Compound	Symmetry	Functional	Stiffness coefficient c11 [GPa]	Stiffness coefficient c12 [GPa]	Stiffness coefficient c13 [GPa]	Stiffness coefficient c33 [GPa]	Stiffness coefficient c44 [GPa]	Stiffness coefficient c15 [GPa]
CrPtLaO₆	P3̄1c	DFT-r2SCAN	258	157	104	169	50.0	22.0